Simulation summary

Compound  Symmetry  Method  Remark  Energy of mixing ΔE_mix (reference states: In2GeSTe2 and In2SiSTe2, both in space group I4mm) [meV per atom]
In4SiGeS2Te4  #38  PBEsol  doubtful: a label or description may not fit the structure that was computed  -0.275